DFT results

At the PBEsol level, GeSi3 in I-42d, #122 (temperature: 300) shows a PBEsol κ_lat enhancement from full isotopic enrichment of all elements at T = 300 K of 7.5 %.
According to PBEsol, half-Heusler TaRuSb has a PBEsol κ_lat enhancement from full isotopic enrichment of all elements at T = 300 K of 1.3 %.